{"compound": "water attack on cluster-modeled SiGe (SiH2(OH)-GeH3) with Si-Ge bond rupture in aqueous solution", "system": "3 further explicit waters, in pure water, associative path", "method": "LC-ωPBE-D3(BJ)/SMD//B3LYP-D4", "remark": "this method missed its lab check; the change with temperature is unreliable; ωB97M-V's barriers for Ge and SiGe are far above those from measured etch rates", "log10 of the Eyring rate per bond in s⁻¹ (80 °C, in pure water)": -3.4, "log10 of the Eyring rate per bond in s⁻¹ (160 °C, in pure water)": -2.0}
{"compound": "Sn-N bond breaking by aqueous HF etchant on surface-oxidized Sn nitride (surface cluster model Sn(OH)3-NHSn(OH)3)", "system": "3 further explicit waters, etchant at 1 mol/L, a path on which the metal first binds the new group", "method": "PBE0-D3(BJ)/SMD//B3LYP-D4", "remark": "this method missed its lab check; the metal has fewer neighbors than in many solids, so may react far more easily than its film; the metal may hold too few waters; ωB97M-V's barriers on metals are below measured ones; forms with a further bridge, which can be much lower, were left out", "Gibbs energy barrier at 25 °C (largest rise from the reactants or any minimum reached first) [kJ/mol]": 53.9, "log10 of the Eyring rate per bond in s⁻¹ (25 °C, 1 mol/L of etchant)": 3.3}
{"compound": "a-SiO2 slab with 4.1 surface OH per nm²", "system": "reaction O-H* + HfI4 → O-HfI3* + HI at a full inhibitor layer of acetic acid (bound by AcOH + OH* → C2H3O2* + H2O; 3.4 per nm²), 1.45 nm² cell, gas at 10 Pa", "method": "transition-state theory on HSE06-D3(BJ)//r2SCAN+rVV10", "remark": "not checked against measurements; one patch of a glass that a learned potential made; the slab has a lower form; with estimated vibrations", "Arrhenius activation energy of desorption of the gaseous product (250 °C) [eV]": 0.48, "log10 of the rate constant of desorption of the gaseous product in s⁻¹ (250 °C)": 10.5}
{"compound": "low-density a-InGaZnO4 model with ρ = 5.53 g·cm⁻³", "system": "O atom (bonded to 1 In, 1 Ga and 1 Zn; 3.20 Å from the defect) at an O vacancy holding two H (charge +2; as one H on metal and a hydroxyl; the missing O was bonded to 1 In, 1 Ga and 1 Zn; nearest metals Zn at 1.9 Å, In at 2.1 Å, Ga at 2.7 Å, Zn at 3.4 Å and Zn at 3.4 Å)", "method": "DFT (r2SCAN)", "remark": "not checked against measurements; a learned potential made the glass; without the cell's charged background, about 0.2 eV higher per unit of positive charge; with the core hole its sign may differ", "initial-state O 1s binding-energy shift (relative to its element's mean in the defect-free film) [eV]": 0.08, "initial-state O 1s binding-energy shift (relative to the same atom without the defect) [eV]": 0.15}
{"compound": "hcp Ru asymmetric 70° GB (10 -6 -4 1)/(8 -6 -2 -9) with interstitial C", "system": "site ranked 59 of 94 from the most stable by a learned potential, 0.99 solute atoms per nm²", "method": "LAK + Landauer transport", "remark": "the same calculation in r2SCAN missed its lab check on pure metals' clean boundaries", "specific resistance added to the clean boundary's [fΩ m²]": 0.114, "specific resistance [fΩ m²]": 0.879, "mean electron reflection probability (incident from the (10 -6 -4 1) grain) [%]": 55.5, "mean electron reflection probability (incident from the (8 -6 -2 -9) grain) [%]": 60.8, "Landauer conductance per area [×10¹⁵ S/m²]": 0.6614}
{"compound": "isolated system of one neutral sulfur atom and one neutral copper atom", "system": "lowest electronic state found", "method": "scalar-relativistic r2SCAN", "energy of the next electron configuration found above the lowest (0.45 Å apart) [eV]": 0.41, "energy of the next electron configuration found above the lowest (0.5 Å apart) [eV]": 0.91, "energy of the next electron configuration found above the lowest (1 Å apart) [eV]": 0.46, "energy of the next electron configuration found above the lowest (1.1 Å apart) [eV]": 0.14, "energy of the next electron configuration found above the lowest (1.2 Å apart) [eV]": 0.58, "energy of the next electron configuration found above the lowest (1.3 Å apart) [eV]": 0.89}
{"compound": "gas-phase dissociation W(NtBu)(NMe2)⁻ → W(NtBu) + NMe2⁻", "method": "ωB97M-V//ωB97X-D3(BJ)", "remark": "not checked against measurements; a ground state's spin is unsure", "dissociation energy at 0 K [eV]": 4.08}
{"compound": "beta-Si3N4", "space_group": "P63/m", "system": "Y on Si's site, charge +1, spin 1, about Cs symmetry, nucleus: N with 2 Si at 1.68 Å and 1 Y at 2.20 Å, 3.0 Å from the atom with the most spin", "method": "hybrid DFT (HSE06)", "principal ¹⁴N hyperfine value (smallest in size) [MHz]": 2.78, "principal ¹⁴N hyperfine value (middle in size) [MHz]": 2.80, "principal ¹⁴N hyperfine value (largest in size) [MHz]": 5.49, "core-polarization part of the isotropic ¹⁴N hyperfine coupling [MHz]": -0.70}
{"compound": "HCl adsorbed on Cl-precovered Rh(111) with 4.0 Cl atoms per nm²", "system": "1.01 nm² cell", "method": "rev-vdW-DF2", "remark": "an adsorbed state may be short-lived", "shortest bond from adsorbate Cl to surface Rh [Å]": 2.64, "Cl-H bond length within the adsorbate [Å]": 1.31}
{"compound": "HfSiO4 in the amorphous state", "system": "one Ar atom, at one cell's bottleneck, in a ring of 4 Hf, 2 Si and 6 O atoms, centred 2.01 Å from the nearest atom of the undisturbed glass, closest contact Ar to O 2.61 Å", "method": "r2SCAN+rVV10", "remark": "not checked against measurements; a learned potential made the glass; the top is approximate, as no saddle converged", "barrier to permeation (highest point of the easiest path through the glass, relative to the free gas) [eV]": 1.42, "barrier to diffusion (highest point of the easiest path through the glass, relative to the lowest site) [eV]": 1.76, "zero-point correction to the barrier to permeation [eV]": 0.03}
{"compound": "gaseous MoCl5(NHtBu)", "system": "name: (tert-butylamido)pentachloromolybdenum", "method": "PBE0-D3(BJ)//ωB97X-D3(BJ)", "remark": "not checked against measurements", "anion vertical detachment energy (the anion is in loosely held pieces) [eV]": 3.99}
{"compound": "the gas-phase dissociative ionization e⁻ + SiCl3(NCO) → SiCl2(NCO) + Cl⁺ + 2 e⁻", "method": "B2GP-PLYP-D3(BJ)//ωB97X-D3(BJ)", "remark": "not checked against measurements", "thermochemical threshold energy at 0 K [eV]": 17.57}
{"compound": "isolated system of one neutral germanium atom and one neutral mercury atom", "system": "lowest electronic state found, head-on collision, by centre-of-mass energy", "method": "scalar-relativistic r2SCAN", "remark": "not checked against measurements", "distance of closest approach (at 1 eV) [Å]": 2.027, "distance of closest approach (at 3 eV) [Å]": 1.883, "distance of closest approach (at 10 eV) [Å]": 1.662, "distance of closest approach (at 30 eV) [Å]": 1.428, "distance of closest approach (at 100 eV) [Å]": 1.163, "distance of closest approach (at 300 eV) [Å]": 0.927}
{"compound": "clean (111) facet of Cu", "system": "reaction [Cl]* + Ru(EtCp)2 → EtCp* + [Cl]Ru(EtCp) (Ru(EtCp)2 = bis(ethylcyclopentadienyl)ruthenium) at a full inhibitor layer of trichloro(propyl)silane (bound by Si(nPr)Cl3 → SiC3H7Cl2* + Cl*; 2.0 per nm²), less one molecule per cell,, 1.48 nm² cell", "method": "r2SCAN+rVV10", "remark": "not checked against measurements", "reaction energy (from the separated reactants to the separated products) [eV]": 1.82}
{"compound": "NiSb2", "space_group": "Pnnm", "system": "r2SCAN structure, axes c < a < b", "method": "LAK + Boltzmann transport with a constant mean free path", "remark": "not checked against measurements", "transverse orbital magnetoresistance Δρ/ρ (averaged over three axes, with field times mean free path at 100 T nm) [%]": 1.3, "transverse orbital magnetoresistance Δρ/ρ (averaged over three axes, with field times mean free path at 1000 T nm) [%]": 41, "longitudinal orbital magnetoresistance Δρ/ρ (averaged over three axes, with field times mean free path at 100 T nm) [%]": 0.60, "longitudinal orbital magnetoresistance Δρ/ρ (averaged over three axes, with field times mean free path at 1000 T nm) [%]": 13}
{"compound": "a-InZnO (In:Zn = 1:3)", "system": "O atom (bonded to 1 In and 2 Zn; 3.11 Å from the defect) at an O vacancy (charge +2; the missing O was bonded to 1 In and 3 Zn; nearest metals Zn at 2.0 Å, Zn at 2.3 Å, In at 2.6 Å, Zn at 2.7 Å and Zn at 3.3 Å)", "method": "DFT (r2SCAN)", "remark": "not checked against measurements; a learned potential made the glass; without the cell's charged background, about 0.2 eV higher per unit of positive charge; with the core hole its sign may differ", "initial-state O 1s binding-energy shift (relative to its element's mean in the defect-free film) [eV]": -0.28, "initial-state O 1s binding-energy shift (relative to the same atom without the defect) [eV]": 0.22}
{"compound": "Cu2O(100) with 5.6×10¹⁴ cm⁻² bridging OH (copper native oxide model)", "system": "reaction O-H* + HfCp2Me2 → O-Hf(C5H5)2Me* + CH4 (HfCp2Me2 = bis(cyclopentadienyl)dimethylhafnium), 1.43 nm² cell, gas at 10 Pa", "method": "transition-state theory on HSE06-D3(BJ)//r2SCAN+rVV10", "remark": "r2SCAN+rVV10 missed its lab check on sticking probabilities", "Arrhenius activation energy of the reaction from the adsorbed state (250 °C) [eV]": 0.42, "log10 of the rate constant of the reaction from the adsorbed state in s⁻¹ (250 °C)": 7.0, "log10 of the reverse rate constant in s⁻¹ (250 °C)": -9.9, "log10 of the reaction probability per collision (250 °C)": -0.8}
{"compound": "aqueous cleavage of the Si-C bond of SiF-CH2 at a corner of the cage Si4(CH2)6, whose other corners bear H (a cluster model of SiC) by HF", "system": "3 further explicit waters, etchant at 1 mol/L, associative path", "method": "ωB97M-V/SMD//B3LYP-D4", "remark": "this method missed its lab check; in ωB97M-V/SMD it lies below a neighboring minimum, so is no barrier from that side; a structure keeps a stray imaginary mode", "Gibbs energy of the first transition state relative to the separated reactants (Si-F forms and 2 H transfers, 25 °C) [kJ/mol]": 126.4}
{"compound": "the reaction cyclo[CH(SiCl)CHCHCHCH]* → (Cp)* + SiCl* on Ni/Si-terminated NiSi(111)", "method": "RPBE//rev-vdW-DF2", "remark": "not checked against measurements", "reaction energy (each species adsorbed separately) [eV]": -0.90}
{"compound": "gaseous Fe(CO)4(PH3)", "system": "name: tetracarbonyl(phosphine)iron", "method": "ωB97M-V without VV10//ωB97X-D3(BJ)", "remark": "not checked against measurements", "mean static electronic polarizability [Å³]": 17.2}
{"compound": "uncovered (110) face of molybdenum", "system": "C atom (bonded to H and 2 C, and to Mo of the surface; one of 2 alike) of intact adsorbed Pt(MeCp)Me3, coverage 0.89 per nm²", "method": "r2SCAN on r2SCAN+rVV10 geometries", "remark": "partly dissociated, with a bond stretched by over 18%", "Bader charge of C (ground state) [e]": -0.20, "Bader charge of C (with the core hole, counting its charge) [e]": -1.28, "adsorbate's gain of Bader electrons with the core hole (which overstates the charge transfer)": 0.78, "range of the initial-state C 1s shifts over the like atoms (highest less lowest) [eV]": 0.24}
{"compound": "sinoite (Si2N2O)", "system": "tin-for-silicon substitution, in its lowest form at each charge", "method": "DFT (r2SCAN)", "remark": "not checked against measurements", "lowest principal value of the elastic dipole (positive if it expands the crystal) (charge 0) [eV]": 6.8, "middle principal value of the elastic dipole (positive if it expands the crystal) (charge 0) [eV]": 9.9, "highest principal value of the elastic dipole (positive if it expands the crystal) (charge 0) [eV]": 12.5}
{"compound": "Si dangling bond (backed by two Si and one O) with added F near the interface of La-doped HfO2/SiO2 on Si(001)", "system": "0.5 Å into the Si from interface 1, the upper (001) face of Si against SiO2", "method": "DFT (r2SCAN)", "remark": "one site in one model; the site was built around H, so may be tight; a lower structure may be missing; not checked against measurements", "binding energy (positive if bound) relative to interstitial F 6.6 Å into the Si (Fermi level at the VBM of Si) [eV]": 3.09, "binding energy (positive if bound) relative to interstitial F 6.6 Å into the Si (Fermi level at mid-gap of Si) [eV]": 3.47, "binding energy (positive if bound) relative to interstitial F 6.6 Å into the Si (Fermi level at the CBM of Si) [eV]": 3.54}
{"compound": "reaction Al(CH3CH(CH2)CH3)2(Cp)* → Al(CH3CH(CH2)CH3)(Cp)* + CH3CH(CH2)CH3* on Al-terminated RuAl(100)", "method": "RPBE//rev-vdW-DF2", "remark": "this method puts whole depositions too far uphill", "reaction energy (each species adsorbed separately) [eV]": -0.19}
{"compound": "H-covered Si0.75Ge0.25(001)-2×1, strained to the lattice of Si (−1.0%)", "system": "reaction SiCl2(g) + H* → SiHCl2* (insertion in a surface bond) at a surface Si atom, 2.36 nm² cell", "method": "r2SCAN+rVV10", "remark": "one random arrangement of the alloy", "Si-Si distance at the transition state (a bond that the reaction forms) [Å]": 2.34, "Si-H distance at the transition state (a bond that the reaction forms) [Å]": 1.67, "Si-H distance at the transition state (a bond that the reaction breaks) [Å]": 1.83, "lower bound on the transition state's imaginary frequency [cm-1]": 340}
{"compound": "hydroxylated hexagonal-phase La2O3 (0001) (OH coverage = 10.0 nm⁻²)", "system": "reaction O-H* + AlCl3 → O-AlCl2* + HCl (first ligand exchange), 1.20 nm² cell", "method": "ωB97M-V//r2SCAN+rVV10", "remark": "r2SCAN+rVV10 missed its lab check on barriers; the saddle may be that of another motion", "activation barrier (from an intermediate) [eV]": 1.34, "transition-state energy (relative to the separated reactants) [eV]": -2.85, "reverse barrier (from an intermediate) [eV]": 1.04, "overall barrier (largest rise from any state to a later one, desorption included) [eV]": 1.74}
{"compound": "Si(100)-(2×1)-H phase with all dimers doubly occupied as H–Si–Si–H", "system": "band of the Si-H stretch of SiH bonded to three Si (one mode per cell) at the reacting site before the step Si-H* + HfCl4 → Si-HfCl3* + HCl, 1.2 nm² cell", "method": "r2SCAN+rVV10", "harmonic wavenumber [cm-1]": 2156, "anharmonic wavenumber (Morse estimate) [cm-1]": 2075, "harmonic wavenumber with D in place of H [cm-1]": 1551}
{"compound": "aqueous [Au(SO4)(H2O)]⁻", "system": "linear, singlet, ligand bound by 1 sulfuryl O; ligand, in any protonation state: sulfate", "method": "B3LYP-D4/C-PCM with no outer waters", "O-H bond length of the most positive H [Å]": 0.974, "zero-point energy [kJ/mol]": 110.4, "coordination number of Au": 2}
{"compound": "Na single atom on defective free-standing 1H-WS2 monolayer with one missing W atom", "method": "r2SCAN+rVV10", "remark": "not checked against measurements; leaving the opening costs more", "barrier to pass through the sheet from where it lands [eV]": 1.17}
{"compound": "t-ZrO2", "system": "interstitial lithium", "method": "r2SCAN with HSE06 band edges + a polaron self-interaction correction", "remark": "a lower state may be missing; such peaks were too low in GaN", "emission peak if radiative (hole capture at charge 0) [eV]": 4.51}
{"compound": "amorphous In-Ga-Zn oxide (In:Ga:Zn = 1:2:1)", "system": "Ga atom (neighbours O at 1.84, 1.86, 1.97 and 2.06 Å; H at 1.66 Å; nearest metal In at 3.20 Å; 1.66 Å from the defect) at an O vacancy holding one H (charge -1; as H on metal; the missing O was bonded to 1 In, 2 Ga and 1 Zn; nearest metals Ga at 1.8 Å, In at 2.0 Å, In at 2.2 Å, Zn at 2.5 Å and In at 3.2 Å)", "method": "r2SCAN ΔSCF", "remark": "not checked against measurements; a learned potential made the glass; the structure isn't a minimum in HSE06; metals trap two of the electrons, and in HSE06 such forms are almost never as stable as charge +1; without the cell's charged background, about 0.2 eV higher per unit of positive charge", "core-level Ga 2p binding-energy shift (relative to its element's mean in the defect-free film) [eV]": -0.37}
{"compound": "α-Ga2O3", "system": "hydrogen-for-oxygen substitution", "method": "HSE06 + a hydrogenic model with r2SCAN's band mass", "remark": "the host's gap may be too narrow; this method missed its lab check", "transition level above valence band (+1/0) [eV]": 4.62, "transition level below conduction band (+1/0) [eV]": 0.02, "lab value": "Ga2O3 (β, C2/m): defect level below the conduction band = 20 meV (for H, donor)"}